According to r²SCAN+D3(BJ), triclinic In2K2IBr5 (space group P1, no. 1) has an energy of mixing from KInI3 and KInBr3 in the R3 structure of 3.970 meV/atom.